Simulation summary

| crystal | space group | system | functional | remark | substitution energy E_sub [eV] |
|---|---|---|---|---|---|
| ZrTiFe2 | P4/mmm | Mg substituting for Ti, 1 in 8 | hybrid DFT (HSE06) | doubtful | 1.37 |
| 3R-ScCuO₂ | - | Al(Sc) defect, substituted fraction x = 1/7 | WC | doubtful: it includes the strain energy of another functional's geometry | 1.70 |
| AgCuS | Cmcm | Br substituting for S, 1 in 8 | DFT (LDA) | doubtful: it includes the strain energy of another functional's geometry | 1.24 |
| Sn₃Ge₂S₂Se₈ | P-3m1, No. 164 | Cl(S) defect, substituted fraction x = 1/6 | rVV10 | - | -0.59 |
| chalcopyrite ZnSiP₂ | - | Pt(Si) defect, substituted fraction x = 1/10 | hybrid DFT (HSE06) | doubtful: it includes the strain energy of another functional's geometry | 1.82 |
| LaY₄Cu₅ | P4/mmm, No. 123 | Lu(Y) defect (site 2 of 2), substituted fraction x = 1/16 | DFT (PBEsol) | - | -0.06 |
| Sb2Se2Te | R3m | Pb substituting for Sb (next to 6 Se), 1 in 14 | rVV10 | - | -0.22 |
| tetragonal SrHfO₃ | I4/mcm, No. 140 | vanadium-on-strontium substitution, substituted fraction x = 1/8 | DFT (r2SCAN) | doubtful: the cell's symmetry or starting geometry may have kept it from a lower structure | 4.73 |
| chalcopyrite CdSnAs₂ | - | Ga(Cd) defect, substituted fraction x = 1/8 | hybrid DFT (HSE06) | doubtful | 0.47 |
| Mg₃Zr₂ | R-3m, No. 166 | Hf(Zr) defect, substituted fraction x = 1/14 | TM | doubtful: it includes the strain energy of another functional's geometry | 0.02 |
| CdSiP₂ | I-42d, No. 122 | N(P) defect, substituted fraction x = 1/16 | DFT (PBEsol) | - | -0.02 |
| Zr₅Ti₃N₈ | Cmm2, No. 35 | Hf(Zr) defect (site 1 of 4), substituted fraction x = 1/10 | optPBE-vdW | doubtful: it includes the strain energy of another functional's geometry | -0.14 |
| Ca₃Ir₄Sn₄ | I-42m, No. 121 | Sb(Sn) defect, substituted fraction x = 1/12 | BEEF-vdW | - | -0.21 |
| Ti3As | I-4 | Nb substituting for Ti (next to 2 As and 10 Ti), 1 in 24 | DFT (r2SCAN) | - | 0.09 |
| Au₁₅AgIn₄ | P4/mmm, No. 123 | Zn(In) defect (site 2 of 2), substituted fraction x = 1/8 | DFT (r2SCAN) | - | 0.07 |
| AgCu8Se6 | R-3 | I substituting for Se, 1 in 12 | DFT (r2SCAN) | doubtful: the cells may differ in a second way, such as a distortion that only some of them made, so their differences needn't come from the stated change | -0.23 |
| Hg₃ZnTe₄ | R3m, No. 160 | vanadium-on-zinc substitution, substituted fraction x = 1/4 | DFT (PBEsol) | - | 1.37 |
| MgMnPt₂ | P4/mmm, No. 123 | Fe(Mn) defect, substituted fraction x = 1/8 | DFT (r2SCAN) | not the ground state; doubtful: it includes the strain energy of another functional's geometry | 0.96 |
| PdSi3P4 | I-42m | As substituting for Si (site 1 of 2), 1 in 12 | DFT (PBEsol) | - | 1.69 |
| Sr₂Fe₃O₃S₂ | Pbam, No. 55 | Bi(S) defect, substituted fraction x = 1/8 | DFT (LDA) | doubtful: it includes the strain energy of another functional's geometry | 3.59 |
| TaMn₂Ga | P4/mmm, No. 123 | Sn(Ga) defect, substituted fraction x = 1/8 | DFT (r2SCAN) | doubtful: the cells may be in different spin or electronic states, so their differences needn't come from the stated change | 0.32 |
| SrCaZnAs₂ | Cmc2₁, No. 36 | Sb(As) defect (6-fold site), substituted fraction x = 1/12 | PET-MAD-S 1.6 (machine-learned potential) | - | 0.51 |
| PtSTe | Pm, No. 6 | Se(S) defect (site 3 of 4), substituted fraction x = 1/16 | rMS-RPBEl | doubtful: it includes the strain energy of another functional's geometry | -0.18 |
| hexagonal MgB₂ | - | C(B) defect, substituted fraction x = 1/48 | hybrid DFT (HSE06) | doubtful: it includes the strain energy of another functional's geometry | 0.01 |
| PtNi2Si3 | R3m | Al substituting for Si (site 1 of 3), 1 in 12 | optB88-vdW | doubtful: it includes the strain energy of another functional's geometry | -0.91 |
| Au5In9Sn | Cm | Zn substituting for Au (site 1 of 5), 1 in 15 | DFT (r2SCAN) | - | 0.89 |
| Ga₂S₂Se | I4₁md, No. 109 | Hg(Ga) defect, substituted fraction x = 1/12 | DFT (PBEsol) | doubtful | 2.22 |
| SrMoF₆ | Fm-3m, No. 225 | O(F) defect, substituted fraction x = 1/24 | DFT (PBEsol) | - | 0.14 |
| Pd8AuSn6 | R-3 | Zn substituting for Pd (12-fold site), 1 in 16 | hybrid DFT (HSE06) | - | -0.14 |
| LaPd₄Zn₈ | C2/m, No. 12 | Ga(Zn) defect (14-fold site), substituted fraction x = 1/16 | hybrid DFT (HSE06) | - | -0.29 |
| Cd₇HgS₇Se | Cm, No. 8 | Al(Cd) defect (site 4 of 5), substituted fraction x = 1/14 | hybrid DFT (HSE06) | doubtful: it includes the strain energy of another functional's geometry | 0.14 |
| K₂PdNiH₆ | P-3m1, No. 164 | Fe(Ni) defect, substituted fraction x = 1/6 | r²SCAN+rVV10 | doubtful: it includes the strain energy of another functional's geometry | 1.00 |